Calculated properties

formula	system	functional	remark	Si-29 contact hyperfine constant [MHz]	A_dip(²⁹Si) (A∥ = A_iso + 2A_dip) [MHz]
4H-silicon carbide	rhodium in an interstitial position, 4H polytype, charge 0, spin 1/2, about C1 symmetry, nucleus: Si with 4 C at 1.85 to 2.03 Å and 1 Rh at 2.26 Å, 1.97 Å from the atom with the most spin	PBEsol on HSE06 geometries	the isotropic part lacks core polarization	12.7	0.21